{"compound": "TMS-silylated amorphous SiO₂ with 2.1 O-SiMe3 and 2.1 OH per nm²", "system": "surface C atom (bonded to 3 H, and to O of the adsorbate; 1.0 Å below the adsorbate-free surface's top heavy atom) beside reacted O2 (turned into CH3O2 (with CH3 from the slab, on Si)), coverage 0.69 per nm²", "method": "PBEsol ΔSCF on r2SCAN+rVV10 geometries", "remark": "its lab check passed, but had no case like this; one small patch, and a learned potential made the glass; the surface is metastable, as it has a lower form; other products may be lower", "C 1s core-level binding energy (CLBE, from the surface's pre-adsorption vacuum level, aligned to one measured peak) [eV]": 291.19}
{"compound": "adsorbate-free Pt (111) facet", "system": "C atom (in C6H14NSi; bonded to H, N and 2 C; one of 2 alike) of reacted SiH3(NiPr2) (split into C6H14NSi (on Pt) and 3 × H (on Pt)), coverage 0.94 per nm²", "method": "r2SCAN ΔSCF on r2SCAN+rVV10 geometries", "remark": "its lab check passed, but had no case like this; other products may be lower; a charge-transfer final state, so the main line may lie higher", "EB(C 1s) (EF = 0, calibrated to one experimental line) [eV]": 285.63}
{"compound": "Ru(0001), with a quarter layer of O in hcp hollows (2×2)", "system": "C atom (in C4H11NSi; bonded to 3 H and C; 1.7 Å above the adsorbate-free surface's top heavy atom) of reacted SiH3(NEt2) (split into C4H11NSi (on O and Ru) and 2 × H (on Ru)), coverage 0.99 per nm²", "method": "PBEsol ΔSCF on r2SCAN+rVV10 geometries", "remark": "its lab check passed, but had no case like this; other products may be lower", "EB(C 1s) (EF = 0, calibrated to one experimental line) [eV]": 284.42}
{"compound": "adsorbate-free Cu (100) facet", "system": "C atom (in C6H18N3Sn; bonded to 3 H and N; one of 6 alike) of reacted Sn(NMe2)4 (split into C6H18N3Sn (on Cu) and C2H6N (on Cu)), coverage 0.99 per nm²", "method": "r2SCAN ΔSCF on r2SCAN+rVV10 geometries", "remark": "its lab check passed, but had no case like this; other products may be lower", "EB(C 1s) (EF = 0, calibrated to one experimental line) [eV]": 285.36}